With DFT-PBEsol, we obtain for the technetium platinum boride TcPtB [R-3m, #166] a formation enthalpy of -0.30 eV per atom.
With DFT-r2SCAN, we obtain for Bi1 Na2 S4 Sb1 [Ccc2, #37] a formation enthalpy of -0.84 eV per atom.
With r²SCAN+rVV10, we obtain for K1 O3 Sb1 [Pm-3m, #221] a formation enthalpy of -1.76 eV per atom.
Calculations on the strontium cadmium tin oxide SrCdSn2O6 [R3, #146] with DFT-HSE06 yield a formation enthalpy of -1.82 eV per atom.
With DFT-r2SCAN, we obtain for the niobium selenide Nb5Se4 [I4/m, #87] a formation enthalpy of -0.80 eV per atom.
Calculations on the silver gold chloride AgAuCl4 [C2/c, #15] with optB86b-vdW yield a formation enthalpy of -0.52 eV per atom.
Calculations on Ac4 Bi3 Po1 [R-3m, #166] with r²SCAN+rVV10 yield a formation enthalpy of -1.35 eV per atom.
Calculations on the thorium osmium germanide ThOsGe2 [Cmcm, #63] with DFT-r2SCAN yield a formation enthalpy of -0.53 eV per atom.